Calculated properties

- hexagonal La<sub>2</sub>O<sub>3</sub> (P-3m1), La vacancy, charge -2, spin 1/2, about Cs symmetry, nucleus: La with 7 O at 2.31 to 2.79 Å, 2.73 Å from the atom with the most spin, mean of 2 alike: HSE06 (remark: this charge is never the stable one; the state is in doubt; the isotropic part lacks core polarization) isotropic HFCC for lanthanum-139 -6.98 MHz, anisotropic ¹³⁹La hyperfine coupling constant b (A∥ = a + 2b) 5.99 MHz